| formula | system | theory | Al–As(leaving group) distance [Å] |
|---|---|---|---|
| first intermediate species in the splitting of the Al–As linkage of AlCl2(H2O)–AsH2 (a molecular cluster model of AlAs) by H3PO4 attack in water | 3 further explicit waters, etchant at 1 mol/L, a path on which the metal first binds the new group; at this point: with the bond whole and no new group other than water on the metal | B3LYP-D4/C-PCM | 2.716 |
| second intermediate of aqueous Al-As bond oxidation by H$_{2}$O$_{2}$ in the AlAs cluster model Al(OH)$_{2}$(H$_{2}$O)-AsH$_{2}$ | 3 further explicit waters, etchant at 1 mol/L, multistep oxidation; at this point: with the bond whole and a new group other than water on the metal | B3LYP-D4/C-PCM | 2.447 |